formula, space group, case, method, remark, formation energy [eV]
CCr2Ge MAX phase, -, "neutral H_i center, 32-atom cell, from the pure elements", LAK, doubtful: it includes the strain energy of another functional's geometry, 1.44
Al2TeSe, R3m, "neutral Te-on-Se antisite, 28-atom cell, from the pure elements", PBE+D3(BJ), -, 0.62
KNaO6Sb2, "R3, #146", "neutral V_Sb center (site 1 of 2), 30-atom cell, from the pure elements", DFT-PBE, -, 12.21
HfTiO4 (hafnium titanate), "I-4m2, #119", "neutral V_Ti center, 30-atom cell, from the pure elements", DFT-PBEsol, -, 15.75
TiSi3C4, P3m1, "neutral Ti interstitial, 32-atom cell, from the pure elements", SevenNet-0 (machine-learned potential), -, 1.54
Hf3N4O6Ti3, "Amm2, #38", "neutral Hf_Ti center (next to 3 N and 3 O), 48-atom cell, from the pure elements", DFT-PBEsol, doubtful: it includes the strain energy of another functional's geometry, -1.39
phenacite-type germanium(IV) nitride, -, "neutral V_N center (site 1 of 2), 28-atom cell, Ge-rich", rSCAN, doubtful: it includes the strain energy of another functional's geometry, 2.95
wurtzite cadmium(II) oxide, "P63mc, #186", "neutral V_Cd center, 36-atom cell, Cd-rich", DFT-PBEsol, -, 4.94
GaInS2, "P-3m1, #164", "neutral Ga_In center, under +0.75% of biaxial strain in the (0001) plane, 32-atom cell, from the pure elements", PBE+D4, doubtful: it includes the strain energy of another functional's geometry, -0.30
CuAu-ordered AsGa2P, "P-4m2, #115", "neutral Ga_As center, 32-atom cell, from the pure elements", DFT (LDA), doubtful: it includes the strain energy of another functional's geometry, 2.14
Al2NP, R3m, "neutral P vacancy, 28-atom cell, from the pure elements", DFT (LDA), -, 1.10
KBiF6 (potassium hexafluorobismuthate(V)), "Ia-3, #206", "neutral V_Bi center, 32-atom cell, from the pure elements", DFT-PBE, doubtful, 14.75
MgN4Sr4Zn, "Cmmm, #65", "neutral V_N center (next to 1 Mg), 30-atom cell, from the pure elements", PET-OMat-S (machine-learned potential), -, 0.89
C3Ti2Zr, "P-3m1, #164", "neutral V_C center (next to 3 Ti and 3 Zr), 24-atom cell, from the pure elements", DFT-PBE, -, 0.98
SiC (carborundum), "P63mc, #186", "neutral Si_C center (site 1 of 2), under +3.6% of biaxial strain in the (0001) plane, 32-atom cell, Si-rich", PET-OMAD-S (machine-learned potential), -, 2.65
Al2Cd3O8Sn, "Cm, #8", "neutral V_O center (site 8 of 8), 28-atom cell, from the pure elements", MACE-MPA-0 (machine-learned potential), -, 2.63
CdO6Sr5, "Pmmm, #47", "neutral V_Sr center (site 1 of 3), 24-atom cell, from the pure elements", DFT-PBE, doubtful: it includes the strain energy of another functional's geometry, 8.02
PtSnTe4, "P2/m, #10", "neutral Sn_Pt center, 24-atom cell, from the pure elements", MACE-MPA-0 (machine-learned potential), doubtful: it includes the strain energy of another functional's geometry, 1.37
BiSbSnTe4, "R3m, #160", "neutral V_Bi center, 28-atom cell, from the pure elements", DFT (LDA), -, 1.62
HfNbCN, R3m, "neutral Hf vacancy, 28-atom cell, from the pure elements", DFT (LDA), doubtful: it includes the strain energy of another functional's geometry, 4.98
CuGeLa3Se7, "P63, #173", "neutral Cu_i center, 24-atom cell, from the pure elements", DFT-PBEsol, doubtful: it includes the strain energy of another functional's geometry, 1.21
TaNbN2, Pmma, "neutral N vacancy (next to 4 Nb and 2 Ta), 32-atom cell, from the pure elements", DFT-PBEsol, -, 3.09
Ag2BiO3, "Pc, #7", "neutral V_Bi center (site 2 of 2), 24-atom cell, from the pure elements", DFT-PBEsol, -, 4.88
SnC (tin monocarbide), "R3m, #160", "neutral Cu_i center, 32-atom cell, C-rich", PBE+D3(BJ), doubtful: it includes the strain energy of another functional's geometry, 2.85